C [Fd-3m], -1% biaxial strain in the (111) plane by PET-OMat-S (machine-learned potential) → strain energy 4.421 meV per atom, half-trace of the in-plane stress tensor (compression negative) -12.63 GPa
HgCl [I4/mmm], -1% biaxial strain in the (100) plane by SevenNet-0+D3(BJ) (machine-learned potential) → strain energy 0.474 meV per atom, half-trace of the in-plane stress tensor (compression negative) -0.264 GPa
cubic perovskite SrSnO3, +2% uniaxial strain parallel to [001] by PET-MAD-S 1.6+D3(BJ) (machine-learned potential) → strain energy 4.640 meV per atom, uniaxial stress (+ tensile, − compressive) 5.430 GPa
ordered In0.5Ga0.5Se0.5Te0.5 [R3m, #160], +3% (0001) biaxial strain by DFT (LDA) → strain energy 12.83 meV per atom, half-trace of the in-plane stress tensor (compression negative) 2.344 GPa
BaB2S4 [Cc], +2.4% biaxial strain in the (100) plane, other dimensions held by MACE-MPA-0 (machine-learned potential) → strain energy 6.895 meV per atom, half-trace of the in-plane stress tensor (compression negative) 1.972 GPa
A-type Gd2O3, -4.5% axial strain along [1-100] at fixed cross-section by rigid-ion Morse (force field) → strain energy 16.54 meV per atom, uniaxial stress (+ tensile, − compressive) -8.286 GPa
O2 Si1 [P1, #1], +1% biaxial strain parallel to (001), zero out-of-plane strain by DFT-PBEsol → strain energy 1.148 meV per atom, half-trace of the in-plane stress tensor (compression negative) 1.293 GPa
Ir7 Pt1 [Cmmm, #65], +2.4% biaxial strain parallel to (010), zero out-of-plane strain by GFN1-xTB (tight binding) → strain energy 25.81 meV per atom, half-trace of the in-plane stress tensor (compression negative) 9.203 GPa
ordered Sc0.5In0.5N [P3m1, #156], -1.5% (0001) biaxial strain by DFT-r2SCAN → strain energy 5.004 meV per atom, half-trace of the in-plane stress tensor (compression negative) -3.505 GPa
SiGe [Pmma], +2.4% biaxial strain in the (100) plane by DFT-PBEsol → strain energy 13.70 meV per atom, half-trace of the in-plane stress tensor (compression negative) 4.143 GPa
SnGeO4 [P-3m1], -2% biaxial strain in the (0001) plane by rVV10 → strain energy 12.16 meV per atom, half-trace of the in-plane stress tensor (compression negative) -7.745 GPa
WMoS2Se2 [P3m1], -0.75% biaxial strain in the (0001) plane by optB86b-vdW (remark: doubtful: it includes the strain energy of another functional's geometry) → strain energy 4.979 meV per atom
Mo1 Pt1 Si4 Ti2 [Pm, #6], +3% biaxial strain parallel to (001), zero out-of-plane strain by PET-OMAD-S (machine-learned potential) → strain energy 31.27 meV per atom, half-trace of the in-plane stress tensor (compression negative) 10.84 GPa
ordered Zr0.2Ti0.8N [I4/m, #87], +1% (001) biaxial strain by GFN1-xTB (tight binding) → strain energy 2.858 meV per atom, half-trace of the in-plane stress tensor (compression negative) 3.965 GPa
tausonite (SrTiO3), +1% (110) biaxial strain by PET-OMat-S (machine-learned potential) → strain energy 2.599 meV per atom, half-trace of the in-plane stress tensor (compression negative) 3.345 GPa
tetragonal PbTiO3, -1.2% (100) biaxial strain by DFT-PBE → strain energy 1.596 meV per atom, half-trace of the in-plane stress tensor (compression negative) -1.401 GPa